an optimally tuned hybrid with spin-orbit coupling run on GaInSe2 (#156) finished: calculated band gap = 1.0 eV
HSE06 run on Hf4SrN6 (#63) finished: calculated band gap = 1.4 eV
HSE06 run on TaCd8Hg7Te8Se8 (#1) finished: calculated band gap = 0.0 eV
HSE06 run on CrMgO4 (#12) finished: calculated band gap = 3.8 eV
r²SCAN+U run on VCdLiO4 (#63) finished: calculated band gap = 3.3 eV
an optimally tuned hybrid with spin-orbit coupling run on K2PtTe2 (Immm) finished: calculated band gap = 1.9 eV
HSE06 run on Sc2SrO (#166) finished: calculated band gap = 0.0 eV
r²SCAN run on Al2Pt2MgLi (#164) finished: calculated band gap = 0.0 eV
r²SCAN run on ZnNi12Cr3 (#123) finished: calculated band gap = 0.0 eV
r²SCAN run on PbCd2As4 (#62) finished: calculated band gap = 0.0 eV
HSE06 run on Ir3PdCs12F28 (#71) finished: calculated band gap = 2.2 eV
HSE06 run on PtCuCsSe5 (#11) finished: calculated band gap = 2.0 eV
HSE06 run on IrBi6O12 (#148) finished: calculated band gap = 1.5 eV
HSE06 run on BaCa2As2O8 (#148) finished: calculated band gap = 6.0 eV
HSE06 run on Zn2SiO4 (#148) finished: calculated band gap = 4.8 eV [measured: band gap 5.4 eV (willemite)]
HSE06 run on NaTeF5 (#62) finished: calculated band gap = 6.9 eV
r²SCAN run on ZnCa2As2 (#36) finished: calculated band gap = 1.2 eV
HSEsol run on alpha-SrSiO3 (#15) finished: calculated band gap = 6.4 eV
HSE06 run on CsPO3 (#62) finished: calculated band gap = 6.7 eV
HSE06 run on GaInZnO4 (#12) finished: calculated band gap = 3.0 eV [measured: GaInZnO4 (R-3m): band gap 3.5 eV (single crystal)]
HSE06 run on 6H-Ta2SrBa3O9 finished: calculated band gap = 5.8 eV
r²SCAN run on YNaI4 (#13) finished: calculated band gap = 3.3 eV
evGW0 run on Cs2Te (#62) finished: calculated band gap = 3.7 eV [measured: band gap 3.3 eV]
GW (G0W0 from r²SCAN) run on Nb12Bi3BO36 (#8), start: r²SCAN finished: calculated band gap = 3.9 eV